First-principles data

## Cs2YbCl4 (I4/mmm)
v2-sregTM results
remark: 4f levels left out
calculated E$_{g}$: 5.0 eV

## orthorhombic CoTiGe (Pnma)
r2SCAN meta-GGA results
calculated E$_{g}$: 0.0 eV

## Y2Al3Si2 (C2/m), (001) surface, 6.4 Å film
HSE06 hybrid DFT results
calculated E$_{g}$: 0.0 eV

## trigonal SnCu$_{2}$P$_{2}$(10$\bar{1}$1) surface (P$\bar{3}$m1), 8.8-Å-thick slab
GGA-PBEsol results
calculated E$_{g}$: 0.0 eV